At the mBEEF level, GaNi2Co in P4/mmm shows a theoretical band-gap energy of 0.0 eV.
At the hybrid DFT (HSE06) level, AgZrHf2N in P4/mmm shows a volume of 17 Å³/atom.
According to DFT-PBEsol, Ca6SeTe2S3 in C2 has a harmonic mean of the directional hole effective masses of 0.382 m_0, an arithmetic mean of the Voigt and Reuss shear moduli of 33.13 GPa, a Hill Young's modulus E_H of 81.60 GPa, a highest Γ-point phonon frequency of the simulation cell of 260.5 1/cm, a ΔH_mix relative to Ca6SeTe5 (C2/m) and Ca6SeS5 (C2/m) of 44.95 meV atom⁻¹ and a Hill-averaged Poisson ratio of 0.231.
According to Stillinger-Weber (force field), Hg5CdS4Te2 in P3m1 (+3% [11-20] uniaxial strain, lateral dimensions fixed) has a lowest optical phonon frequency at Γ (imaginary shown as negative) of 23.38 1/cm.
According to DFT (r2SCAN), Sn2Li4Se3STe2 in P1 has a bulk modulus B_0 of 26 GPa.
According to GW (G0W0@r2SCAN), AuLaTe2 in C2/m has a theoretical lowest direct bandgap of 1.492 eV.
According to PET-OMAD-S (machine-learned potential), AlCuNiNb in F-43m has a volume of 13 Å³/atom.
At the DFT-PBEsol level, IrKS2 in R3m (+3% [0001] uniaxial strain, lateral dimensions fixed) shows an E(ε) − E(0) of 4.638 meV atom⁻¹ and a uniaxial stress (tension positive) of 2.703 GPa.
At the rVV10 level, SnGe3SeTe3 in Pm (-1.5% biaxial strain in the (001) plane, other dimensions held) (remark: without LO-TO splitting) shows a highest optical phonon frequency at Γ of 193 1/cm.
According to SOGGA, TiTaNbAl in F-43m has a volume of 17 Å³/atom.
At the HISS level, Pb2RuBaO6 in R-3 (in the CaRuPb2O6 lattice) shows a DOS within ~0.2 eV of E_F of 0.156 states/eV per atom, a spin polarisation near the Fermi level of 100 % and a highest spin magnetic moment among all atomic sites of 1.697 Bohr magnetons.
According to TM, Cu3BiTe4 in C2/m has a DOS within ~0.2 eV of E_F of 0.405 states/eV per atom.